DFT results

At the r²SCAN+rVV10 level, VNi2Se6 (C2/m) shows a ⟨d⟩ from the Se site to its 3 NNs of 2.419 Å.
According to r²SCAN+D3(BJ), MoReSe4 (P21/m) has a ⟨d⟩ from the Se site to its 3 NNs of 2.545 Å.